First-principles data

| Crystal | Symmetry | Case | Theory | Result |
|---|---|---|---|---|
| ordered In$_{0.25}$Ga$_{0.5}$Sc$_{0.25}$N | P$\bar{4}$2m, no. 111 | -2% axial strain in the [100] direction | MACE-MPA-0 (machine-learned potential) | strain energy E$_s$ 1.409 meV/atom; tension-positive uniaxial stress -1.634 GPa |
| B-Ta2O5 | C2/c | +2.25% shear strain between [001] and [010] | PET-OMat-S+D3(BJ) (machine-learned potential) | strain energy E$_s$ 2.655 meV/atom; shear stress component 3.086 GPa |
| CoNiSi4 | C2/m | +3% biaxial strain in the (001) plane | SevenNet-l3i5 (machine-learned potential) | strain energy E$_s$ 10.50 meV/atom; average in-plane normal stress (+ tensile, − compressive) 4.331 GPa |
| N$_2$OTi$_2$ | Cmc2$_1$, no. 36 | biaxial ε$_∥$ = -2%, (100) plane | SevenNet-0+D3(BJ) (machine-learned potential) | strain energy E$_s$ 2.836 meV/atom; average in-plane normal stress (+ tensile, − compressive) -1.467 GPa |